Simulation summary

At the PBEsol level, a neutral C vacancy (next to 6 Nb) in Nb3TiC2Sn2 [P3m1] (32-atom cell) shows a DOS within ~0.4 eV of EF of 0.546 states/eV per atom.
At the WC level, TaTi2Ge2 [P4/mbm] shows a DOS within ~0.4 eV of EF of 0.507 states/eV per atom.
At the HSE06+D3(BJ) level, Mo3TaSe7Cl [Cm] (far pair) shows a DOS within ~0.4 eV of EF of 0.221 states/eV per atom.
At the AM05 level, Cs2MoBr6 [Fm-3m] shows a DOS within ~0.4 eV of EF of 0.431 states/eV per atom, a spin polarisation near the Fermi level of 99.24 % and a largest atomic spin magnetic moment of 1.710 μ_B.
At the HSEsol level, a Ge_Al center (7-fold site) in Al7Ag2Mg3 [R-3m] (1 in 28) (remark: doubtful) shows a DOS within ~0.4 eV of EF of 0.274 states/eV per atom.
At the PBEsol level, a V_Nb^{0} center in Ga3PtNb2 [P6_3/mmc] (36-atom cell) shows a DOS within ~0.4 eV of EF of 0.446 states/eV per atom.
At the HSE06 level, YCuP [I41md] shows a DOS within ~0.4 eV of EF of 0.326 states/eV per atom.
At the HSE06 level, Au substituting for Ag in TaCo4Ag [F-43m] (1 in 4) (remark: doubtful: the cells may be in different spin or electronic states, so their differences needn't come from the stated change) shows a DOS within ~0.4 eV of EF of 0.360 states/eV per atom, a spin polarisation near the Fermi level of -20.73 %, a total spin moment ms of the cell of 23.95 μ_B and a largest atomic spin magnetic moment of 1.918 μ_B.